First-principles data

Task: estimate the DFT (PBEsol) result for monoclinic YGaIn$_{2}$N$_{4}$ (space group Pm) (at a pressure of 6 GPa).
Answer: hole effective mass (harmonic mean over directions) 1.746 m_0

Task: estimate the vdW-DF-C09 result for orthorhombic SnGeSeTe (space group Pmn2$_{1}$) (+3% biaxial strain parallel to (010)).
Answer: hole effective mass (harmonic mean over directions) 0.293 m_0

Q: What does DFT-LDA give for Li2Co3NbO8 (space group R-3m)?
A: The hole effective mass (harmonic mean over directions) is 2.731 m_0.

Task: estimate the r2SCAN meta-GGA result for orthorhombic Hf$_{3}$GeO$_{8}$ (space group Pmmm).
Answer: hole effective mass (harmonic mean over directions) 1.997 m_0